We ran r2SCAN with spin–orbit coupling on Rb2TiI4Cl2 [#12] and found that its valence spin splitting is 0.00 meV, its valence spin splitting coefficient α is 0.00 eV Å, its conduction spin splitting is 0.00 meV and its conduction spin splitting coefficient α is 0.00 eV Å.